| compound | case | functional | result |
|---|---|---|---|
| aqueous [Zn(NO3)(H2O)5]⁺ | octahedral, singlet, ligand bound by 1 O; ligand, in any protonation state: nitrate | B3LYP-D4/C-PCM with 12 explicit outer waters | avg. d(Zn–O_ligand) 2.225 Å; d_avg(Zn–OH₂) 2.122 Å; hydrogen-bond number NHB (donor: solute, acceptor: outer waters) 9; number of H-bonds accepted by the solute from the outer waters 5 |
| [Zn(HCO3)(OH)(H2O)4] dissolved in water | octahedral, singlet, ligand bound by 1 O, protonated at O; ligand, in any protonation state: carbonate | B3LYP-D4/C-PCM with 12 explicit outer waters | avg. d(Zn–O_ligand) 2.074 Å; ⟨r(Zn–OOH)⟩ 2.001 Å; d_avg(Zn–OH₂) 2.205 Å; hydrogen-bond number NHB (donor: solute, acceptor: outer waters) 8; number of H-bonds accepted by the solute from the outer waters 5 |